Simulation summary

DFT-LDA run on SeWS/SWSe bilayer of Janus WSSe in the AbA BcB configuration, at 8 GPa vertical pressure, sites listed from the bottom up, capitals for anions (remark: not checked against measurements) finished: valence band maximum relative to the vacuum above = -4.280 eV, conduction band minimum relative to the vacuum above = -3.775 eV
optB86b-vdW run on bilayer of GaSe-type Ga2SSe (S-Ga-Ga-Se from the bottom) on H-MoTe2 in AbA CaaC stacking, site order bottom to top, uppercase = anion, coherently strained layers (remark: not checked against measurements) finished: valence band maximum relative to the vacuum above = -4.848 eV, conduction band minimum relative to the vacuum above = -3.878 eV
r2SCAN+rVV10 run on bilayer of GaSe-type Ga2SeTe (Te-Ga-Ga-Se from the bottom) on SnSe2 in AbC AccA stacking, site order bottom to top, uppercase = anion, coherently strained layers (remark: not checked against measurements; rough, as the gap is nearly or fully closed) finished: valence band maximum relative to the vacuum above (at Γ) = -5.506 eV, share of the valence band maximum on layer 1 from the bottom = 0.00 %, share of the valence band maximum on layer 2 from the bottom = 100 %, conduction band minimum relative to the vacuum above (at M) = -5.446 eV, share of the conduction band minimum on layer 1 from the bottom = 95 %, share of the conduction band minimum on layer 2 from the bottom = 5 %
HSE06 on r2SCAN+rVV10 geometries run on single layer of SnS-type SiGeSeTe with Si and Te in the upper sublayer and Ge and Se in the lower sublayer, structural relaxation initialized in a polar state (remark: not checked against measurements; another form is lower than the polar one) finished: valence band maximum relative to the vacuum above (at 0.75 of the way from Γ to X) = -4.278 eV, conduction band minimum relative to the vacuum above (at 0.75 of the way from Γ to X) = -3.346 eV
DFT-LDA run on ZrSSe/PtSe2 heterobilayer (top/bottom) in AbC/AcB stacking, upper layer Se-Zr-S bottom to top, site order bottom to top, uppercase = anion, coherently strained layers (remark: not checked against measurements; rough, as the gap is nearly or fully closed) finished: valence band maximum relative to the vacuum above = -5.498 eV, conduction band minimum relative to the vacuum above = -5.393 eV
rev-vdW-DF2 with spin-orbit coupling run on a parallel bilayer of WSi2N4 in AbBcBbA BcCaCcB stacking, at -2% biaxial strain, sites lettered from the bottom, anions in capitals (remark: not checked against measurements) finished: valence band maximum relative to the vacuum above (at K) = -5.418 eV, share of the valence band maximum on layer 1 from the bottom = 100 %, share of the valence band maximum on layer 2 from the bottom = 0.00 %, conduction band minimum relative to the vacuum above (at M) = -3.134 eV, share of the conduction band minimum on layer 1 from the bottom = 4 %, share of the conduction band minimum on layer 2 from the bottom = 96 %
rev-vdW-DF2 with spin-orbit coupling run on AbC BcA-stacked ZrSSe/HfSe2 heterobilayer with ZrSSe on top, ordered Se-Zr-S from the bottom, site order bottom to top, uppercase = anion, coherently strained layers (remark: not checked against measurements; rough, as the gap is nearly or fully closed) finished: valence band maximum relative to the vacuum above (at Γ) = -5.431 eV, share of the valence band maximum on layer 1 from the bottom = 99 %, share of the valence band maximum on layer 2 from the bottom = 1 %, conduction band minimum relative to the vacuum above (at M) = -5.355 eV, share of the conduction band minimum on layer 1 from the bottom = 15 %, share of the conduction band minimum on layer 2 from the bottom = 85 %
r2SCAN meta-GGA run on Ga2SSe2 quintuple layer of α-In2Se3 type (Se-Ga-Se-Ga-S from the top), reversed form, fourfold metal above, in the cell of the polar form with fourfold metal below (remark: not checked against measurements) finished: valence band maximum relative to the vacuum above = -5.090 eV, conduction band minimum relative to the vacuum above = -3.427 eV
rev-vdW-DF2 with spin-orbit coupling run on a parallel bilayer of MoSi2N4 in AbBcBbA BcCaCcB stacking, at -2% biaxial strain, sites lettered from the bottom, anions in capitals (remark: not checked against measurements) finished: valence band maximum relative to the vacuum above (at Γ) = -5.718 eV, share of the valence band maximum on layer 1 from the bottom = 86 %, share of the valence band maximum on layer 2 from the bottom = 14 %, conduction band minimum relative to the vacuum above (at K) = -3.601 eV, share of the conduction band minimum on layer 1 from the bottom = 0.00 %, share of the conduction band minimum on layer 2 from the bottom = 100 %
optB86b-vdW run on antiparallel-oriented InS-on-SnSe2 heterobilayer (GaSe-type InS), AbC-BaaB, site order bottom to top, uppercase = anion, coherently strained layers (remark: not checked against measurements) finished: valence band maximum relative to the vacuum above = -6.200 eV, conduction band minimum relative to the vacuum above = -5.500 eV
rev-vdW-DF2 run on 4-layer GaS in the AbbA-BccB-AbbA-BaaB stacking order, stacking notation starts at the bottom, capitals mark anions (remark: not checked against measurements) finished: valence band maximum relative to the vacuum above = -5.917 eV, conduction band minimum relative to the vacuum above = -4.167 eV
DFT-LDA run on a bilayer of α-In2Se3-type In2S3 (fourfold side down) on α-In2Se3-type In2S3 (fourfold side up) in AcBbA BcCaB stacking, at -4% biaxial strain, sites lettered from the bottom, anions in capitals (remark: not checked against measurements; a layer's own planes slip at some shifts, so it may keep its form only by symmetry) finished: valence band maximum relative to the vacuum above = -6.859 eV, conduction band minimum relative to the vacuum above = -5.998 eV
optB86b-vdW run on monolayer H-WTe2 on a polar monolayer of CuInP2S6, √3×√3 on 1×1 cells, rotated by 30°, the polar layer strained to fit, the polar layer's dipole away from H-WTe2, which lies on its side without the Cu (remark: not checked against measurements) finished: valence band maximum relative to the vacuum above = -4.873 eV, conduction band minimum relative to the vacuum above = -4.600 eV
rev-vdW-DF2 with spin-orbit coupling run on a bilayer of HfSSe (S-Hf-Se from the bottom) on ZrS2 in AbC AbC stacking, sites lettered from the bottom, anions in capitals, strained to a common lattice (remark: not checked against measurements) finished: valence band maximum relative to the vacuum above (at Γ) = -5.755 eV, share of the valence band maximum on layer 1 from the bottom = 0.00 %, share of the valence band maximum on layer 2 from the bottom = 100 %, conduction band minimum relative to the vacuum above (at M) = -5.455 eV, share of the conduction band minimum on layer 1 from the bottom = 96 %, share of the conduction band minimum on layer 2 from the bottom = 4 %
r2SCAN+rVV10 run on an α-In2Se3-type monolayer of AlGaSeTe2 (Te-Al-Se-Ga-Te from the bottom), relaxed from a polar start, fourfold metal below and sixfold above (remark: not checked against measurements; the polar form is unstable; another form is lower than the polar one) finished: valence band maximum relative to the vacuum above (at Γ) = -5.698 eV, conduction band minimum relative to the vacuum above (at M) = -4.861 eV
rev-vdW-DF2 with spin-orbit coupling run on parallel bilayer of H-WTe2 on SnS2 in AbC BcB stacking, site order bottom to top, uppercase = anion, coherently strained layers (remark: not checked against measurements; rough, as the gap is nearly or fully closed) finished: valence band maximum relative to the vacuum above (at K) = -4.708 eV, share of the valence band maximum on layer 1 from the bottom = 0.00 %, share of the valence band maximum on layer 2 from the bottom = 100 %, conduction band minimum relative to the vacuum above (at M) = -4.905 eV, share of the conduction band minimum on layer 1 from the bottom = 92 %, share of the conduction band minimum on layer 2 from the bottom = 8 %
rev-vdW-DF2 with spin-orbit coupling run on bilayer of SnSSe (S-Sn-Se from the bottom) in AbC AcB stacking, stacking notation starts at the bottom, capitals mark anions (remark: not checked against measurements) finished: valence band maximum relative to the vacuum above (at Γ) = -5.797 eV, share of the valence band maximum on layer 1 from the bottom = 99 %, share of the valence band maximum on layer 2 from the bottom = 1 %, conduction band minimum relative to the vacuum above (at M) = -5.358 eV, share of the conduction band minimum on layer 1 from the bottom = 14 %, share of the conduction band minimum on layer 2 from the bottom = 86 %
DFT-LDA run on a bilayer of GaSe-type Ga2SSe (Se-Ga-Ga-S from the bottom) on SnS2 in AbC BccB stacking, sites lettered from the bottom, anions in capitals, strained to a common lattice (remark: not checked against measurements) finished: valence band maximum relative to the vacuum above = -6.179 eV, conduction band minimum relative to the vacuum above = -5.551 eV
rev-vdW-DF2 run on bilayer of BiTeI (I-Bi-Te from the bottom) on BiTeI (Te-Bi-I from the bottom) in AbC AcB stacking, stacking notation starts at the bottom, capitals mark anions (remark: not checked against measurements) finished: valence band maximum relative to the vacuum above = -5.694 eV, conduction band minimum relative to the vacuum above = -4.284 eV
HSE06 on r2SCAN+rVV10 geometries run on bilayer of HfSSe (S-Hf-Se from the bottom) on HfSSe (Se-Hf-S from the bottom) in AcB CaB stacking, stacking notation starts at the bottom, capitals mark anions (remark: not checked against measurements) finished: valence band maximum relative to the vacuum above (at Γ) = -6.358 eV, share of the valence band maximum on layer 1 from the bottom = 46 %, share of the valence band maximum on layer 2 from the bottom = 54 %, conduction band minimum relative to the vacuum above (at M) = -4.876 eV, share of the conduction band minimum on layer 1 from the bottom = 54 %, share of the conduction band minimum on layer 2 from the bottom = 46 %
optB86b-vdW run on an antiparallel bilayer of CdI2-type ZnBr2 on HfSe2 in AbC AcB stacking, sites lettered from the bottom, anions in capitals, strained to a common lattice (remark: not checked against measurements) finished: valence band maximum relative to the vacuum above = -5.513 eV, conduction band minimum relative to the vacuum above = -5.011 eV
DFT-LDA run on a bilayer of SnSSe (S-Sn-Se from the bottom) on HfSe2 in AbC AbC stacking, sites lettered from the bottom, anions in capitals, strained to a common lattice (remark: not checked against measurements; rough, as the gap is nearly or fully closed) finished: valence band maximum relative to the vacuum above = -5.480 eV, conduction band minimum relative to the vacuum above = -5.359 eV
optB86b-vdW run on van der Waals heterostructure of monolayer ZrS2 on polar monolayer In2Te3 (α-In2Se3 structure), 2×2 top layer, 30° interlayer rotation, √3×√3 polar bottom layer strained to fit, its intrinsic dipole pointing to ZrS2 above its fourfold side (remark: not checked against measurements; rough, as the gap is nearly or fully closed) finished: valence band maximum relative to the vacuum above = -5.414 eV, conduction band minimum relative to the vacuum above = -5.485 eV
HSE06 on r2SCAN+rVV10 geometries run on an NbOI2-type monolayer of TiOCl2, relaxed from a polar start (remark: not checked against measurements; another form is lower than the polar one) finished: valence band maximum relative to the vacuum above (at 0.50 of the way from Γ to X) = -8.666 eV, conduction band minimum relative to the vacuum above (at Γ) = -5.136 eV
PBEsol with spin-orbit coupling run on α-In2Se3-prototype monolayer AlGaS2Se (top to bottom S-Ga-Se-Al-S), reversed form, fourfold metal above, in the cell of the polar form with fourfold metal below (remark: not checked against measurements) finished: valence band maximum relative to the vacuum above (at Γ) = -4.836 eV, conduction band minimum relative to the vacuum above (at Γ) = -3.727 eV
optB86b-vdW run on heterobilayer of parallel GaSe-type AlSe stacked on SnS2 in the AbC BccB configuration, site order bottom to top, uppercase = anion, coherently strained layers (remark: not checked against measurements) finished: valence band maximum relative to the vacuum above = -5.987 eV, conduction band minimum relative to the vacuum above = -5.342 eV
GGA-PBEsol run on one-layer CuAlP2Se6 sheet adopting the CuInP2S6 structure, relaxed from a polar start, dipole up (remark: not checked against measurements; another form is lower than the polar one) finished: valence band maximum relative to the vacuum above = -5.299 eV, conduction band minimum relative to the vacuum above = -3.904 eV
r2SCAN+rVV10 run on 6-layer stack of BN in Ab Bc Ab Ca Ab Bc stacking, stacking notation starts at the bottom, capitals mark anions (remark: not checked against measurements) finished: valence band maximum relative to the vacuum above (at 0.98 of the way from Γ to K) = -5.900 eV, share of the valence band maximum on layer 1 from the bottom = 0.00 %, share of the valence band maximum on layer 2 from the bottom = 0.00 %, share of the valence band maximum on layer 3 from the bottom = 3 %, share of the valence band maximum on layer 4 from the bottom = 94 %, share of the valence band maximum on layer 5 from the bottom = 3 %
optB86b-vdW run on van der Waals stack of two oppositely oriented MgCl2 monolayers in the AbC AcB arrangement, stacking notation starts at the bottom, capitals mark anions (remark: not checked against measurements) finished: valence band maximum relative to the vacuum above = -8.294 eV, conduction band minimum relative to the vacuum above = -2.448 eV
DFT-LDA run on a bilayer of GaSe-type In2SeTe (Se-In-In-Te from the bottom) in AbbA BccB stacking, sites lettered from the bottom, anions in capitals (remark: not checked against measurements) finished: valence band maximum relative to the vacuum above = -5.247 eV, conduction band minimum relative to the vacuum above = -4.469 eV
r2SCAN+rVV10 run on a bilayer of MoSiGeN4 (N-Si-N-Mo-N-Ge-N from the bottom) on WSi2N4 in AbBcBbA BaAcAaB stacking, sites lettered from the bottom, anions in capitals, strained to a common lattice (remark: not checked against measurements) finished: valence band maximum relative to the vacuum above (at Γ) = -5.701 eV, share of the valence band maximum on layer 1 from the bottom = 96 %, share of the valence band maximum on layer 2 from the bottom = 4 %, conduction band minimum relative to the vacuum above (at K) = -4.265 eV, share of the conduction band minimum on layer 1 from the bottom = 0.00 %, share of the conduction band minimum on layer 2 from the bottom = 100 %
rev-vdW-DF2 with spin-orbit coupling run on monolayer SnSe2 on a polar monolayer of α-In2Se3-type Al2Se3, 1×1 on 1×1 cells, the polar layer strained to fit, the polar layer's dipole towards SnSe2, which lies on its fourfold side (remark: not checked against measurements; rough, as the gap is nearly or fully closed) finished: valence band maximum relative to the vacuum above (at Γ) = -5.430 eV, share of the valence band maximum on layer 1 from the bottom = 100 %, share of the valence band maximum on layer 2 from the bottom = 0.00 %, conduction band minimum relative to the vacuum above (at M) = -5.426 eV, share of the conduction band minimum on layer 1 from the bottom = 5 %, share of the conduction band minimum on layer 2 from the bottom = 95 %